* N substituting for O, with H added, near the a-Al2O3/a-InGa3Zn2O8 interface, 0.2 Å into the amorphous InGa3Zn2O8 from interface 1: r2SCAN meta-GGA (remark: one site in one model; a metastable level in HSE06; the glass itself may hold the carrier; the passivant doesn't stay bonded at the defect; its depth differs with its charge; the same calculation in HSE06 missed its lab check) thermodynamic transition level ε(+1/0) relative to the valence band maximum of amorphous InGa3Zn2O8 0.18 eV